With DFT (PBEsol), we obtain for Ir3RuSe8 (R-3) a V/N of 17.8 A^3/atom. With DFT (PBE), we obtain for a Ga atom occupying a Zn lattice site in Zn2SiO4-II (1 of 8 replaced) a unit-cell edge length a of 7.160 Å, a unit-cell parameter c of 6.528 Å, an average of the 4 shortest interatomic distances from the doping site of 1.929 Å and a change in average atomic volume of 1.137 %.